Simulation summary

We ran DFT-r2SCAN on monoclinic GaFeMn4 [C2/m, #12] and found that its magnetic moment is 2.85 μB/atom.